[r2SCAN] Ti3Sr2BaO9 [P4/mmm], -0.8% biaxial strain in the (001) plane: ΔE vs. the undeformed cell = 2.116 meV/atom, mean in-plane stress σ∥ (positive = tensile) = -3.166 GPa
[PBEsol] AlGaO3 [R3c], +1% uniaxial strain along [0001] (remark: doubtful): avg. transverse strain εT = -0.204 %
[PET-OMat-S (machine-learned potential)] Heusler InPd2Sc: GH = 31.97 GPa, aggregate Young's modulus Y (VRH) = 87.97 GPa, elastic constant C11 = 136.5 GPa, elastic constant C12 = 109.1 GPa, elastic constant C44 = 55.69 GPa, VRH Poisson's ratio = 0.376
[PBE] Ca3GeP [Pm-3m]: atomic volume = 31.3 Å³ per atom